Computed values

r²SCAN run on Sc4CS3 in I4/mmm, Cl substituting for S (site 2 of 2), 1 in 12 finished: lattice constant a = 5.094 Å, unit-cell parameter c = 10.26 Å, average nearest-neighbor distance at the 6-coordinate dopant site = 2.654 Å, per-atom volume change ΔV/V0 = 0.108 %